Computed values

When Bi2RuFeO6 (space group P4/mmm) (at 20 GPa) is calculated with LDA, the near-Fermi-level density of states (DOS, window half-width ≈ 0.2 eV) is 0.631 states/eV per atom, the spin polarization near E_F is -31.00 % and the maximum atom-resolved spin moment is 2.780 μ_B.
When Ni4AuIn (space group C2/m) is calculated with PBEsol, the near-Fermi-level density of states (DOS, window half-width ≈ 0.2 eV) is 1.238 states/eV per atom.
We ran LDA on NaCl-type indium(II) telluride (+2.4% uniaxial strain along [111]) and found that its near-Fermi-level density of states (DOS, window half-width ≈ 0.2 eV) is 0.449 states/eV per atom, its mean magnitude of the group velocity on the Fermi surface is 10.30 10⁵ m/s, its total energy per atom referenced to zero strain is 2.150 meV atom⁻¹ and its longitudinal stress in uniaxial tension (+) or compression (−) is 1.081 GPa.
When Ta2C3 (space group Cmcm) (on the lattice of Ta2B3) is calculated with r2SCAN, the near-Fermi-level density of states (DOS, window half-width ≈ 0.2 eV) is 0.310 states/eV per atom.